DFT results

When In substituting for B (next to 1 F and 3 O) in BiB2O4F in P32 (1 in 6) is calculated with r2SCAN+D3(BJ), the ΔE_sub is 3.54 eV.
When a silicon atom occupying a germanium lattice site (next to 1 Ge and 4 Rh) in Y2IrRh3Ge4 in C222, orthorhombic (1 out of 12) is calculated with r2SCAN+rVV10, the ΔE_sub is -0.60 eV.
When a silver atom occupying a platinum lattice site in Ru3PtPd2Si3 in Pm, monoclinic (1 out of 4) is calculated with DFT (r2SCAN), the ΔE_sub is 1.83 eV.
When an aluminum atom occupying a silicon lattice site in HfTa2WSi2 in Fmm2, orthorhombic (1 out of 12) is calculated with hybrid DFT (HSE06), the ΔE_sub is 1.11 eV.
When a nitrogen atom occupying a tellurium lattice site (site 2 of 2) in mitrofanovite Pt3Te4 (1 out of 16) is calculated with DFT (r2SCAN), the ΔE_sub is 3.63 eV.
When Sc substituting for V in Ta2VO6 in P42/mnm (1 in 4) is calculated with DFT-PBEsol (remark: not the ground state), the ΔE_sub is -3.21 eV.
We ran DFT (r2SCAN) on a gallium atom occupying a rhenium lattice site (next to 4 S and 2 Se) in MoReS3Se in Pmm2, orthorhombic (1 out of 4) (remark: doubtful: it includes the strain energy of another functional's geometry) and found that its ΔE_sub is 1.22 eV.
When a niobium atom occupying a molybdenum lattice site (site 1 of 3) in TiMo3Al12 in Cm, monoclinic (1 out of 6) is calculated with DFT (r2SCAN), the ΔE_sub is -0.15 eV.